Relaxed structures from a DFT study of interstitial Ag at the Te core of the 30° Shockley partial in CdTe (F-43m)

They can include metastable forms and reference structures, such as a clean host or a free molecule. Learned potentials proposed many of the starting structures, and made any amorphous part.

The defect in the dipole's cell (AgCd288Te288, charge +3), relaxed in r2SCAN:
577
Lattice="24.8616 -22.7179 1.0841 23.4425 22.7179 -1.3517 0 0 18.5481" pbc="T T T"
Cd 33.164 11.847 -0.653
Cd 17.094 11.765 -0.558
Te 17.128 14.619 -0.552
Te 27.87 7.081 -0.454
Cd 22.49 8.003 -0.452
Cd 30.529 8.049 -0.526
Te 22.474 10.841 -0.49
Te 30.506 10.879 -0.544
Cd 25.151 11.796 -0.487
Te 25.176 14.636 -0.458
Cd 19.821 15.551 -0.47
Cd 27.848 15.603 -0.498
Cd 27.945 4.25 -0.359
Te 19.888 18.399 -0.385
Te 27.915 18.442 -0.409
Cd 22.58 19.363 -0.366
Te 22.84 -0.487 -0.079
Te 30.88 -0.503 -0.134
Cd 25.506 0.464 -0.121
Cd 33.492 0.519 -0.132
Cd 17.617 0.507 0.006
Te 28.434 -4.265 0.072
Cd 23.035 -3.318 0.1
Cd 31.111 -3.339 0.107
Te 20.362 -4.259 0.211
Te 36.629 -4.206 0.201
Cd 20.436 -7.099 0.279
Cd 36.605 -7.087 0.312
Te 17.759 -8.021 0.448
Te 15.058 -0.632 0.369
Cd 15.061 -3.442 0.492
Cd 12.395 -7.142 0.627
Cd 39.338 -3.385 0.609
Te 12.391 -4.311 0.733
Te 9.719 -8.044 0.752
Cd 7.139 -3.295 0.87
Te 39.598 -0.509 0.916
Te 47.6 -0.511 0.857
Cd 44.949 0.456 0.921
Cd 12.548 0.563 0.917
Te 7.32 -0.455 1.018
Cd 4.649 0.494 1.089
Te 4.864 3.326 1.307
Cd 7.553 4.279 1.308
Cd 39.949 4.368 1.328
Te 12.979 3.326 1.384
Te 7.64 7.118 1.41
Te 39.923 7.172 1.417
Cd 10.33 8.047 1.479
Cd 37.238 0.756 1.568
Te 37.247 3.512 1.638
Cd 34.53 8.122 1.633
Cd 13.067 11.807 1.621
Cd 15.725 4.126 1.705
Te 15.733 6.988 1.711
Te 34.528 10.939 1.655
Te 31.891 7.115 1.788
Cd 18.418 7.958 1.812
Te 18.433 10.809 1.767
Te 26.494 10.856 1.831
Cd 21.117 11.761 1.827
Cd 29.162 11.822 1.778
Te 21.154 14.608 1.848
Te 29.179 14.659 1.816
Te 21.24 3.274 1.926
Cd 31.932 4.293 1.868
Te 23.841 7.063 1.873
Cd 26.514 8.021 1.862
Cd 23.834 15.569 1.863
Te 23.902 18.411 1.947
Cd 26.578 19.39 1.914
Te 29.303 3.294 1.963
Cd 23.92 4.229 1.968
Te 26.889 -0.498 2.184
Te 34.872 -0.5 2.199
Cd 21.505 0.458 2.244
Cd 29.537 0.472 2.17
Cd 24.393 -18.456 2.44
Te 24.406 -4.273 2.404
Te 32.501 -4.253 2.437
Cd 27.075 -3.329 2.382
Te 18.835 -0.495 2.396
Te 21.714 -19.434 2.519
Te 24.469 -15.621 2.531
Cd 27.147 -14.66 2.487
Te 27.178 -11.82 2.524
Cd 29.858 -10.877 2.521
Te 29.856 -8.031 2.492
Cd 24.476 -7.11 2.501
Cd 32.539 -7.11 2.533
Cd 35.194 -3.366 2.483
Cd 19.039 -3.328 2.538
Cd 19.175 -14.651 2.631
Te 35.235 -11.822 2.585
Cd 21.835 -10.886 2.586
Te 21.803 -8.054 2.573
Te 37.95 -8.045 2.647
Te 19.158 -11.83 2.683
Cd 40.649 -7.154 2.847
Cd 16.42 -7.099 2.79
Cd 13.77 -10.874 2.867
Te 13.752 -8.045 2.937
Te 16.373 -4.257 2.862
Te 40.705 -4.291 2.926
Cd 43.419 -3.373 3.018
Cd 8.4 -7.087 3.082
Cd 11.128 -3.318 3.079
Te 8.453 -4.251 3.183
Te 43.6 -0.526 3.229
Cd 40.988 0.507 3.241
Te 11.338 -0.472 3.267
Cd 8.659 0.505 3.343
Te 3.287 -0.485 3.38
Cd 0.626 0.472 3.447
Te 8.904 3.331 3.63
Te 41.181 3.311 3.63
Cd 11.6 4.271 3.695
Cd 38.581 8.096 3.75
Te 11.674 7.105 3.811
Te 35.892 7.208 3.942
Cd 35.852 4.41 3.971
Cd 14.383 7.978 4.009
Te 14.405 10.834 3.953
Cd 33.166 11.845 3.982
Te 17.127 3.183 4.106
Te 19.782 7.017 4.14
Cd 30.533 8.05 4.109
Te 22.463 10.821 4.147
Te 30.507 10.879 4.091
Cd 17.093 11.767 4.078
Te 17.127 14.62 4.085
Cd 27.837 15.596 4.138
Te 33.279 3.32 4.194
Cd 19.831 4.175 4.217
Te 27.874 7.084 4.18
Cd 22.467 7.979 4.184
Cd 25.139 11.785 4.15
Te 25.166 14.626 4.178
Cd 19.819 15.551 4.166
Te 27.895 18.435 4.226
Te 25.298 3.29 4.291
Cd 27.956 4.255 4.274
Te 19.885 18.4 4.251
Cd 22.576 19.364 4.27
Te 22.928 -0.508 4.514
Te 30.88 -0.503 4.506
Cd 25.576 0.47 4.496
Cd 33.494 0.517 4.507
Cd 28.386 -18.44 4.711
Te 28.436 -4.264 4.709
Cd 23.081 -3.339 4.728
Cd 31.113 -3.339 4.743
Te 25.706 -19.414 4.753
Cd 20.426 -18.455 4.846
Te 28.477 -15.602 4.803
Cd 31.159 -14.648 4.809
Te 31.206 -11.804 4.843
Cd 25.837 -10.884 4.844
Te 25.82 -8.044 4.822
Cd 28.496 -7.107 4.806
Te 20.423 -4.309 4.812
Te 36.627 -4.204 4.838
Cd 17.614 0.475 4.793
Te 20.471 -15.627 4.943
Cd 23.149 -14.668 4.856
Te 23.16 -11.833 4.902
Cd 33.894 -10.873 4.9
Te 33.914 -8.016 4.862
Cd 20.472 -7.144 4.905
Cd 17.815 -10.94 5.014
Te 17.809 -8.115 5.032
Cd 36.603 -7.085 4.95
Te 15.117 -11.804 5.173
Cd 39.337 -3.385 5.246
Cd 12.402 -7.155 5.271
Cd 15.071 -3.51 5.277
Te 9.722 -8.046 5.392
Te 12.388 -4.318 5.397
Cd 7.115 -3.298 5.507
Te 47.598 -0.51 5.491
Te 7.257 -0.456 5.618
Te 39.6 -0.509 5.554
Cd 44.947 0.455 5.557
Cd 4.595 0.503 5.701
Cd 12.428 0.555 5.673
Te 4.854 3.33 5.946
Cd 7.543 4.287 5.945
Te 15.035 -0.668 6.047
Te 12.975 3.311 6.028
Cd 39.95 4.364 5.966
Te 7.634 7.124 6.045
Te 39.924 7.168 6.055
Cd 10.327 8.043 6.132
Cd 37.24 0.755 6.206
Te 37.247 3.51 6.277
Te 15.727 6.99 6.344
Cd 34.527 8.11 6.272
Te 34.517 10.926 6.293
Cd 13.064 11.805 6.26
Cd 15.73 4.134 6.375
Te 31.887 7.111 6.426
Cd 18.415 7.955 6.446
Te 18.431 10.806 6.401
Cd 29.161 11.815 6.415
Cd 31.932 4.29 6.506
Te 23.847 7.073 6.508
Cd 26.521 8.023 6.497
Te 26.492 10.856 6.468
Cd 21.115 11.759 6.462
Te 21.151 14.606 6.484
Te 29.166 14.649 6.453
Cd 23.831 15.568 6.499
Te 21.265 3.283 6.55
Te 29.303 3.293 6.6
Cd 23.942 4.243 6.594
Te 23.896 18.411 6.584
Cd 26.57 19.394 6.552
Te 26.891 -0.493 6.838
Te 34.873 -0.499 6.838
Cd 21.699 0.494 6.84
Cd 29.54 0.472 6.814
Cd 27.086 -3.325 7.023
Te 19.081 -0.57 6.952
Cd 24.388 -18.454 7.077
Cd 27.143 -14.658 7.124
Te 29.854 -8.029 7.131
Cd 24.482 -7.112 7.144
Te 24.417 -4.274 7.054
Te 32.5 -4.251 7.076
Cd 35.194 -3.366 7.121
Te 21.711 -19.435 7.157
Te 24.465 -15.619 7.17
Te 27.175 -11.818 7.163
Te 35.233 -11.825 7.228
Cd 21.833 -10.892 7.229
Cd 29.855 -10.875 7.159
Te 21.809 -8.059 7.225
Cd 32.537 -7.107 7.172
Cd 19.136 -3.409 7.156
Cd 19.177 -14.656 7.275
Te 19.157 -11.836 7.337
Te 37.948 -8.047 7.285
Cd 16.47 -7.34 7.391
Te 16.543 -4.514 7.422
Cd 13.759 -10.9 7.507
Cd 40.647 -7.155 7.485
Te 13.749 -8.074 7.578
Te 40.703 -4.292 7.564
Cd 8.386 -7.11 7.72
Cd 11.073 -3.353 7.731
Cd 43.417 -3.374 7.655
Te 8.408 -4.276 7.818
Te 11.063 -0.501 7.888
Te 43.601 -0.527 7.867
Cd 40.989 0.505 7.88
Te 3.28 -0.481 8.019
Cd 8.441 0.558 7.985
Cd 0.62 0.471 8.084
Te 41.18 3.309 8.269
Te 8.887 3.35 8.273
Cd 11.614 4.241 8.355
Cd 38.583 8.093 8.389
Te 11.673 7.08 8.457
Cd 35.853 4.409 8.61
Te 35.894 7.207 8.581
Cd 14.38 7.969 8.65
Te 14.403 10.827 8.589
Cd 33.172 11.855 8.622
Te 17.207 3.23 8.716
Cd 30.536 8.055 8.748
Te 30.513 10.885 8.729
Cd 17.091 11.762 8.714
Te 17.125 14.616 8.72
Te 33.28 3.32 8.833
Te 19.802 7.051 8.773
Te 27.877 7.088 8.818
Cd 22.487 7.998 8.824
Te 22.469 10.836 8.785
Cd 25.146 11.791 8.789
Te 25.165 14.63 8.816
Cd 19.818 15.549 8.803
Cd 27.835 15.595 8.779
Te 15.091 -0.684 8.857
Te 25.301 3.295 8.927
Cd 19.892 4.219 8.853
Cd 27.958 4.259 8.911
Te 19.883 18.398 8.888
Te 27.883 18.433 8.865
Cd 22.573 19.364 8.909
Cd 33.495 0.517 9.148
Te 22.93 -0.497 9.195
Te 30.881 -0.501 9.15
Cd 17.725 0.476 9.185
Cd 25.58 0.477 9.159
Cd 28.377 -18.435 9.35
Te 25.699 -19.414 9.391
Te 28.473 -15.598 9.441
Cd 31.155 -14.647 9.449
Cd 28.497 -7.105 9.447
Te 28.437 -4.262 9.354
Cd 23.098 -3.329 9.376
Cd 31.114 -3.337 9.384
Cd 20.425 -18.456 9.486
Cd 23.147 -14.667 9.498
Te 23.159 -11.832 9.547
Te 31.204 -11.803 9.481
Cd 25.835 -10.883 9.485
Cd 33.891 -10.87 9.539
Te 25.82 -8.043 9.468
Te 33.912 -8.014 9.5
Te 20.443 -4.304 9.494
Te 36.626 -4.204 9.476
Te 20.47 -15.628 9.589
Cd 20.475 -7.14 9.554
Cd 36.603 -7.085 9.588
Cd 15.123 -3.516 9.632
Cd 17.823 -10.951 9.683
Te 17.822 -8.128 9.725
Te 15.121 -11.807 9.812
Cd 12.414 -7.121 9.91
Cd 39.337 -3.385 9.884
Te 9.737 -8.035 10.025
Te 12.431 -4.282 10.011
Te 47.597 -0.51 10.132
Cd 12.489 0.519 10.094
Cd 7.103 -3.308 10.151
Te 39.601 -0.509 10.194
Cd 44.946 0.456 10.197
Te 7.201 -0.467 10.296
Cd 4.552 0.509 10.364
Te 13.05 3.244 10.644
Te 4.845 3.334 10.582
Cd 7.533 4.295 10.593
Cd 39.95 4.365 10.605
Te 7.631 7.13 10.685
Te 39.925 7.169 10.695
Cd 37.241 0.755 10.848
Cd 10.327 8.042 10.77
Te 37.248 3.51 10.916
Cd 34.531 8.122 10.908
Te 34.528 10.939 10.93
Cd 13.065 11.805 10.895
Cd 15.797 4.121 11.003
Te 15.736 6.981 10.975
Te 18.432 10.81 11.038
Cd 31.933 4.295 11.144
Te 23.851 7.071 11.146
Te 31.892 7.117 11.064
Cd 18.419 7.959 11.083
Cd 26.524 8.026 11.135
Te 26.498 10.86 11.105
Cd 21.115 11.762 11.101
Cd 29.166 11.823 11.052
Te 21.15 14.609 11.122
Te 29.18 14.659 11.087
Cd 23.83 15.569 11.139
Te 21.264 3.288 11.194
Te 29.303 3.297 11.239
Cd 23.942 4.238 11.235
Te 23.894 18.411 11.223
Cd 26.568 19.39 11.196
Te 26.894 -0.492 11.492
Te 34.873 -0.498 11.479
Cd 21.549 0.472 11.468
Cd 29.542 0.476 11.459
Te 18.893 -0.508 11.554
Cd 24.385 -18.452 11.717
Te 24.415 -4.269 11.709
Te 32.5 -4.249 11.717
Cd 27.084 -3.325 11.669
Te 21.709 -19.434 11.798
Te 24.464 -15.618 11.811
Cd 27.142 -14.656 11.765
Te 27.174 -11.816 11.804
Cd 29.854 -10.873 11.798
Te 29.854 -8.028 11.771
Cd 24.48 -7.106 11.789
Cd 32.537 -7.106 11.81
Cd 35.194 -3.365 11.76
Cd 19.063 -3.346 11.772
Cd 19.179 -14.659 11.924
Te 35.234 -11.827 11.862
Cd 21.836 -10.884 11.875
Te 21.808 -8.051 11.879
Te 37.949 -8.047 11.92
Te 19.164 -11.839 11.999
Cd 16.443 -7.157 12.006
Te 16.419 -4.326 11.996
Cd 13.769 -10.874 12.139
Cd 40.649 -7.156 12.121
Te 13.76 -8.047 12.21
Te 40.705 -4.293 12.201
Cd 43.418 -3.375 12.294
Cd 8.401 -7.091 12.352
Te 8.448 -4.257 12.442
Cd 11.113 -3.293 12.355
Te 11.217 -0.451 12.45
Te 43.603 -0.527 12.508
Cd 40.992 0.507 12.518
Cd 8.565 0.526 12.576
Te 3.266 -0.486 12.682
Cd 0.609 0.471 12.733
Te 8.908 3.338 12.893
Te 41.182 3.312 12.909
Cd 11.637 4.209 12.951
Cd 38.584 8.107 13.024
Te 11.686 7.058 13.074
Cd 35.852 4.416 13.246
Te 35.895 7.214 13.218
Te 14.405 10.826 13.223
Cd 14.385 7.966 13.279
Cd 33.171 11.855 13.257
Te 17.21 3.251 13.374
Te 19.807 7.06 13.411
Cd 30.534 8.054 13.385
Te 22.474 10.842 13.421
Te 30.512 10.884 13.365
Cd 17.092 11.764 13.351
Cd 25.152 11.797 13.425
Te 17.127 14.618 13.358
Cd 19.819 15.551 13.442
Cd 27.845 15.601 13.412
Te 33.28 3.323 13.471
Cd 19.892 4.227 13.496
Cd 27.953 4.255 13.55
Te 27.877 7.085 13.456
Cd 22.492 8.004 13.459
Te 25.174 14.635 13.452
Te 19.886 18.4 13.527
Te 27.905 18.44 13.498
Te 14.982 -0.63 13.591
Te 25.294 3.292 13.569
Cd 22.578 19.363 13.551
Te 22.867 -0.489 13.807
Te 30.879 -0.499 13.794
Cd 25.528 0.469 13.785
Cd 33.494 0.52 13.788
Cd 17.561 0.47 13.884
Te 25.698 -19.415 14.028
Cd 28.376 -18.436 13.99
Te 28.435 -4.262 13.999
Cd 23.049 -3.32 14.01
Cd 31.112 -3.336 14.024
Cd 20.426 -18.452 14.129
Te 28.475 -15.599 14.079
Cd 23.149 -14.663 14.139
Cd 31.155 -14.644 14.089
Te 31.207 -11.801 14.117
Cd 25.836 -10.88 14.127
Te 25.819 -8.04 14.111
Te 33.915 -8.015 14.135
Cd 28.496 -7.105 14.088
Te 20.38 -4.266 14.112
Te 36.629 -4.205 14.112
Te 20.472 -15.624 14.238
Te 23.16 -11.828 14.191
Cd 33.894 -10.87 14.173
Cd 20.45 -7.103 14.187
Cd 36.606 -7.086 14.224
Cd 17.806 -10.886 14.308
Te 17.783 -8.057 14.331
Cd 15.072 -3.372 14.336
Te 15.12 -11.792 14.447
Cd 12.407 -7.12 14.54
Cd 39.339 -3.386 14.52
Te 12.411 -4.287 14.646
Te 9.732 -8.036 14.661
Cd 7.129 -3.298 14.775
Te 39.599 -0.509 14.828
Te 47.601 -0.512 14.784
Cd 12.587 0.512 14.797
Cd 44.95 0.451 14.839
Te 7.269 -0.457 14.899
Cd 4.608 0.501 14.99
Te 4.861 3.33 15.213
Cd 7.552 4.286 15.213
Cd 39.952 4.375 15.241
Te 13.014 3.286 15.294
Te 7.64 7.123 15.316
Te 39.925 7.179 15.33
Cd 10.337 8.035 15.383
Cd 37.243 0.762 15.481
Cd 34.528 8.121 15.546
Cd 13.068 11.801 15.531
Te 37.25 3.517 15.551
Cd 15.752 4.143 15.625
Te 15.737 7.001 15.616
Te 34.524 10.938 15.567
Te 31.889 7.114 15.701
Cd 18.423 7.967 15.719
Te 18.435 10.817 15.676
Te 26.499 10.861 15.742
Cd 21.12 11.767 15.738
Cd 29.167 11.825 15.689
Te 29.181 14.66 15.724
Te 21.26 3.288 15.837
Cd 31.927 4.291 15.781
Te 23.851 7.073 15.783
Cd 26.523 8.026 15.772
Te 21.157 14.613 15.759
Cd 23.838 15.573 15.775
Cd 26.589 19.395 15.829
Te 29.297 3.294 15.878
Cd 23.936 4.24 15.876
Te 23.911 18.415 15.86
Te 26.859 -0.491 16.12
Te 34.879 -0.497 16.113
Cd 21.543 0.471 16.118
Cd 29.513 0.471 16.092
Te 18.882 -0.494 16.214
Te 24.386 -4.26 16.336
Cd 27.061 -3.323 16.302
Ag 14.933 -0.673 16.262
Te 21.715 -19.439 16.435
Cd 24.391 -18.457 16.356
Te 24.47 -15.622 16.447
Cd 27.147 -14.66 16.404
Te 27.181 -11.821 16.439
Cd 29.859 -10.876 16.436
Te 29.86 -8.031 16.406
Cd 24.464 -7.098 16.423
Cd 32.541 -7.107 16.446
Te 32.505 -4.251 16.351
Cd 35.198 -3.365 16.395
Cd 19.034 -3.331 16.428
Te 35.237 -11.832 16.492
Cd 21.824 -10.867 16.507
Te 21.787 -8.032 16.508
Cd 19.17 -14.621 16.557
Te 19.144 -11.797 16.627
Te 37.95 -8.05 16.557
Cd 16.434 -7.142 16.654
Te 16.387 -4.309 16.664
Cd 13.764 -10.871 16.775
Te 13.753 -8.046 16.844
Cd 40.649 -7.157 16.759
Te 40.704 -4.293 16.838
Cd 43.417 -3.376 16.931
Cd 8.402 -7.086 16.988
Cd 11.115 -3.289 16.984
Te 8.449 -4.251 17.082
Te 43.597 -0.528 17.145
Te 11.238 -0.445 17.118
Cd 8.58 0.519 17.217
Cd 40.988 0.508 17.153
Te 3.311 -0.482 17.315
Cd 0.646 0.467 17.37
Te 8.9 3.337 17.532
Te 41.181 3.312 17.542
Cd 11.609 4.253 17.584
Te 11.679 7.093 17.714
Cd 38.585 8.112 17.661
Cd 35.853 4.418 17.882
Te 35.897 7.216 17.854
Cd 14.387 7.972 17.922
Te 14.406 10.831 17.864
Te 17.189 3.261 18
Te 19.803 7.061 18.049
Te 33.281 3.323 18.105
Cd 19.877 4.229 18.129
Te 25.285 3.289 18.21
Cd 28.392 -18.443 18.624
Te 25.711 -19.417 18.665
Te 28.482 -15.605 18.715
Cd 31.165 -14.653 18.723
Te 25.82 -8.044 18.732
Cd 28.497 -7.107 18.717
Cd 20.426 -18.453 18.758
Cd 23.15 -14.665 18.769
Te 23.161 -11.831 18.81
Te 31.21 -11.809 18.754
Cd 25.838 -10.883 18.756
Cd 33.897 -10.875 18.805
Te 33.916 -8.018 18.771
Te 20.472 -15.625 18.853
Cd 17.797 -10.854 18.951
Te 15.119 -11.787 19.083
